Simulation summary

| formula | symmetry | system | theory | remark | enthalpy of formation [eV/atom] | experimental value |
|---|---|---|---|---|---|---|
| ordered W0.4Mo0.6 | C2/m | - | MACE-MPA-0 (machine-learned potential) | - | 0.00 | - |
| Bi2Se3 | Pnma | - | DFT-PBE | - | -0.37 | Bi2Se3 (R-3m): formation enthalpy -140.2 kJ/mol (298 K) |
| fluorite-type CoSi2 | - | - | revPBE | doubtful: it includes the strain energy of another functional's geometry | -0.40 | formation enthalpy -102.9 kJ/mol |
| Pt2Ni4FeMn | I4/mmm | - | DFT-PBEsol | - | -0.18 | - |
| Ag2AlGaTe4 | I-4 | - | WC | - | -0.20 | - |
| ordered Al0.5In0.5 | P4/mmm | - | DFT-PBE | - | 0.17 | - |
| SnGeBi3SbSe8 | - | 2D form | MACE-MPA-0 (machine-learned potential) | - | -0.34 | - |
| SnZnTe3 | R3m | - | MACE-MPA-0 (machine-learned potential) | - | -0.18 | - |
| NaLiAl2O4 | C2/m | - | PBE+D2 | doubtful: it includes the strain energy of another functional's geometry | -2.78 | - |
| AgK3H2N2 | R3m | - | DFT-PBE | - | 0.16 | - |
| ordered In0.75Ga0.25Se | Pm | - | r²SCAN+D3(BJ) | - | -0.66 | - |
| Pb3Si2C3 | P3m1 | - | PET-MAD-S 1.6 (machine-learned potential) | doubtful: it includes the strain energy of another functional's geometry | 0.56 | - |
| WC-type NbN | P-6m2 | - | r²SCAN+rVV10 | - | -1.41 | NbN (phase not stated): formation enthalpy -235.9 kJ/mol, or -1.222 eV/atom (298 K) |
| SnIn | C2/m | - | DFT-PBEsol | - | 0.00 | - |
| ordered GeS0.25Se0.75 | Pm | - | DFT (LDA) | doubtful: it includes the strain energy of another functional's geometry | -0.24 | - |
| Zr3CN2 | P-3m1 | - | DFT (LDA) | doubtful: it includes the strain energy of another functional's geometry | -1.97 | - |